Simulation summary

[GGA-PBEsol] rock-salt MgO, substitutional Ba on the Mg site (Ba_Mg), zero net charge: direction-independent on-site spring constant k of barium = 18.5 eV/Å²
[transition-state theory on ωB97M-V//r2SCAN+rVV10] amorphous Al2O3 film surface with an areal OH density of 7.2/nm², MoO2Cl2 adsorbed on a full inhibitor layer of HCOOH (bound by HCOOH + OH* → CHO2* + H2O; 4.5 per nm²), less one molecule per cell,, cell footprint 1.11 nm², gas pressure set to 10 Pa (remark: not checked against measurements; one patch of a glass that a learned potential made; the slab has a lower form; with estimated vibrations): base-10 logarithm of the equilibrium fractional coverage of the intact adsorbate at 400 °C, without reactions = -7.6
[r2SCAN meta-GGA] diamond cubic Si (space group Fd-3m), Ir on Si's site, in its lowest form at each charge: trace of the relaxation volume tensor for q = +1, E_F at the VBM = -2.4 Å^3, defect relaxation volume in charge state +1 at E_F = E_CBM = -5.2 Å^3, gradient of formation energy against tensile biaxial strain, (001) plane, charge +1, p-type limit (E_F at VBM) = 18 meV/%, strain derivative of the defect formation energy under uniaxial tension along [110], charge state +1, Fermi level at the VBM = 9 meV/%
[PBEsol on r2SCAN+rVV10 geometries] short-circuited Re(0001)/Hf0.5Zr0.5O2(001)/Re(0001) capacitor with a polar Pca2_1 film, t_FE = 8 cation layers, ordered cations, hcp-Re strained to the FE lattice, abrupt monodomain model, P vs. cubic fluorite (remark: the same calculation in r2SCAN+rVV10 missed its lab check; the electrode is strained by up to 5.5%; includes any change in the interface's bonding): Φ_n(P away from electrode) − Φ_n(P toward electrode) = -0.54 eV
[r2SCAN-D4/SMD//B3LYP-D4 with no outer waters] aqueous equilibrium [WO3(OH)]⁻ + C2H5NO2 ⇌ [WO2(C2H4NO2)(OH)2]⁻, ligand, in any protonation state: glycinate (remark: not checked against measurements, and ωB97M-V/SMD's mean absolute error on binding constants is 8.1 log units): log10(K_eq) at T = 25 °C = 2.5
[r2SCAN+rVV10] a 6-atom Rh cluster on bare wurtzite ZnO(10-10), unreacted with the surface (remark: this method missed its lab check; rests on an intact structure that is metastable against reacting with the surface; the program warned about an electronic state; the flat form isn't level): energy of the heaped or upright form less the flat-lying form = -0.53 eV
[RPBE ΔSCF on r2SCAN+rVV10 geometries] Mo(110) (clean surface), surface Mo atom (bonded to 10 Mo, and to Mo and Cl of the adsorbate; level with the adsorbate-free surface's top heavy atom) beside intact adsorbed MoO2Cl2, adsorption density 0.89 nm⁻² (remark: its lab check passed, but had no case like this; partly dissociated, with a bond stretched by over 18%; at best metastable, as a reacted form is lower): E_B(Mo 3d5/2) (E_F = 0, calibrated to one experimental line) = 227.57 eV, molybdenum 3d5/2 core-electron binding energy shift (ΔCEBE) from the same level in the substrate = -0.32 eV
[transition-state theory on HSE06-D3(BJ)//r2SCAN+rVV10] amorphous HfO2 film surface with an areal OH density of 6.7/nm², H2O adsorbed on a full inhibitor layer of acetylacetone (enol) (bound by Hacac + OH* → C5H7O2* + H2O; 3.3 per nm²), surface cell area 1.19 nm² (remark: r2SCAN+rVV10 missed its lab check on layers' densities and losses; one patch of a glass that a learned potential made): Arrhenius parameter E_a of molecular desorption at 250 °C = 0.69 eV, log10(k_des/s⁻¹) for molecular desorption at 150 °C = 7.9, log10(k_des/s⁻¹) for molecular desorption at 250 °C = 9.5, log10(k_des/s⁻¹) for molecular desorption at 350 °C = 10.5, log10(k_des/s⁻¹) for molecular desorption at 450 °C = 11.3
[r2SCAN meta-GGA] α-quartz SiO2 (space group P3221), Ir on Si's site, net spin 2 μB at charge -1 and 1 μB at charge -2 (remark: such values missed their lab check): relaxation energy in charge state -1, from the equilibrium geometry of charge state -2 = 1.06 eV, Huang–Rhys factor on the q = -1 potential energy surface, starting from the q = -2 structure = 33, effective phonon energy at charge -1, -1/-2 configuration coordinate = 24 meV, relaxation energy in charge state -2, from the equilibrium geometry of charge state -1 = 1.16 eV, Huang–Rhys factor on the q = -2 potential energy surface, starting from the q = -1 structure = 35, effective phonon energy at charge -2, -1/-2 configuration coordinate = 26 meV
[rev-vdW-DF2//r2SCAN+rVV10] amorphous InGaZnO4 bearing 6.9 OH per nm², with adsorbed CF2, adsorbed without dissociation, 0.86/nm² (remark: not checked against measurements; one small patch, and a learned potential made the glass; the surface is metastable, as it has a lower form; a bond of the surface opens): adsorption energy, negative when adsorption is favourable = -2.39 eV
[B2GP-PLYP-D3(BJ)//ωB97X-D3(BJ)] the gas-phase dissociative ionization e⁻ + Rh(C5Me5)(cod) → Rh(C5Me5) + cod⁺ + 2 e⁻, cod: 1,5-cyclooctadiene (remark: not checked against measurements; the double hybrid and the other functionals disagree): thermodynamic threshold energy at 0 K = 12.99 eV
[r2SCAN meta-GGA] a-InGaZnO (In:Ga:Zn = 2:3:1), O atom (bonded to 3 Ga; 2.45 Å from the defect) at interstitial H (charge +1; as a hydroxyl; nearest metals Ga at 2.4 Å, Ga at 2.7 Å, In at 2.7 Å, Zn at 2.8 Å and Ga at 2.9 Å) (remark: such values missed their lab check; a learned potential made the glass): C_Q(¹⁷O) = 5.32 MHz, asymmetry parameter η of the electric field gradient tensor = 0.33
[r2SCAN+rVV10] free-standing Hf0.5Zr0.5O2 slab (parent phase: monoclinic P21/c, orientation: (001), cation layers: 6), clean slab, biaxial strain ε = -3%, Hf planes alternating with Zr planes (remark: not checked against measurements): surface energy (mean of both faces, relative to the equally strained crystal) = 1.8 J m-2, total energy minus that of the strain-free bulk P21/c structure = 545.7 meV per cation, energy of the equally strained parent crystal relative to the unstrained bulk monoclinic (P21/c) phase = 87.1 meV per cation, absolute difference in E_vac between the top and bottom surfaces = 0.11 eV
[HSE06 hybrid DFT] an O vacancy in amorphous In-Ga-Zn oxide (In:Ga:Zn = 1:1:4), 156-atom sample no. 3 (remark: a learned potential made the glass; not checked against measurements; the RPA puts such levels lower in energy): CTL (+2/0) depth from the CBM, most stable site at each charge = 0.01 eV
[B3LYP-D4/C-PCM] second intermediate (Int2) for HF2⁻ attack on Si(OH)3-SnH3 (a cluster representing SiGeSn) leading to Si–Sn bond rupture in water, 3 further explicit waters, etchant at 1 mol/L, associative path; at this point: with the bond broken and a new group on the center: Si–Sn distance to the leaving group = 4.763 Å, internuclear separation R(Si–F) of the new bond = 1.611 Å, angle subtended at the central atom by the added group and the leaving group = 120 deg
[r2SCAN-D4/SMD//B3LYP-D4 with 12 explicit outer waters] acid dissociation [GeF2(OH)2(H2O)2] ⇌ [GeF2(OH)3]⁻ + H2O + H⁺ in aqueous solution (remark: the same calculation in ωB97M-V/SMD missed its lab check; the method's mean absolute error on like measurements is 2.6 log units): acid ionization constant (pK_a) at 25 °C = 2.0
[optB88-vdW//rev-vdW-DF2] decomposition of chemisorbed or physisorbed Al(C2H5)2Br to surface-bound Al(C2H5)2 and Br on Al/Sc-terminated Al3Sc(111) (remark: the same calculation in rev-vdW-DF2 missed its lab check; an earlier saddle may be higher; no saddle was found on the path; the top lies below the separated reactants or products): top of the proposed energy profile, referenced to the adsorbed reactant = -0.01 eV, E_max of the proposed path vs. gas-phase reactant = -1.81 eV
[HSE06 (relaxed in HSE06)] single N-for-O substitution in an amorphous oxide with cation composition In:Ga:Zn = 1:4:1, averaged across sites (remark: a learned potential made the glass; not checked against measurements, and a related check on crystals missed): V_O filling energy per ½N2 (charge 0 vacant, -1 occupied, ε_F at the CBM, negative if energy is released) = -0.22 eV, V_O filling energy per ½N2 (charge +2 vacant, -1 occupied, ε_F at the CBM, negative if energy is released) = -0.86 eV
[ωB97M-V//ωB97X-D3(BJ)] SnClI⁺ → SnI⁺ + Cl (gas phase) (remark: not checked against measurements): reaction energy for dissociation at 0 K = 1.67 eV
[B2GP-PLYP-D3(BJ)//ωB97X-D3(BJ)] the gas-phase dissociative electron attachment e⁻ + CrOCl2 → CrCl2 + O⁻ (remark: not checked against measurements; spin-contaminated): thermodynamic threshold energy at 0 K = 3.42 eV
[a mean-field microkinetic model on rev-vdW-DF2 (worse than guessing on published processes)] thermal ALD of NiSi2 on Si-terminated NiSi2(111) from NiCp(NO), then SiH3CH3, doses: 10 Pa for 2 s then 100 Pa for 10 s, with 5 s purges (remark: this model missed its lab check; growth from the precursor alone may be false; the model has no sink for the precursor's carbon, so any that stays limits growth; saturation is unsure, as dense layers rebuild the surface; no growth of NiSi2, with solid SiO2 favoured; that may be false, as this functional puts deposition too far uphill; not yet steady): net growth per cycle of nickel at a deposition temperature of 300 °C = 0.00 atoms/nm², net growth per cycle of silicon at a deposition temperature of 300 °C = 0.00 atoms/nm²
[G₀W₀@r2SCAN + r2SCAN relaxation energies] zircon-type ZrSiO4, substitutional As on the Si site (As_Si) (remark: the host's gap may be too narrow; a doubtful quasiparticle; not converged with the cell's size; not checked against measurements): E(-/+) - E_VBM = 4.77 eV
[r2SCAN + harmonic transition-state theory] a regular O atom near the interface of amorphous SiO2 on amorphous InGaZnO4, 4.2 Å into the amorphous InGaZnO4 from interface 1, total charge +1, reaction: O-H → H on another O, sought towards the channel's middle (remark: one path at one site in one model; only H's modes are counted, with one too many at the saddle; no tunnelling; not checked against measurements): reverse-rate isotope ratio, H over D, at T = 125 °C = 2.6, reverse-rate isotope ratio, H over D, at T = 400 °C = 1.7
[r2SCAN+rVV10] non-polar orthorhombic HfO2 (space group Pbcn) doped with 3.12 cat.% Cd and charge-balanced by oxygen vacancies on 1.56% of oxygen sites, stress-free, Hf31CdO63 SQS supercell, one configuration: volume per cation = 36.51 Å^3